Calculated properties

- orthorhombic Mo5B3 [Fmmm], C-on-B substitution (10-fold site), 1 in 12: PBEsol substitution energy 1.94 eV
- tetragonal Sc2PdSi2 [P4/mbm], (100) facet, 12.6 Å film: r²SCAN+D3(BJ) density of states within about 0.2 eV of the Fermi level 0.587 states/eV per atom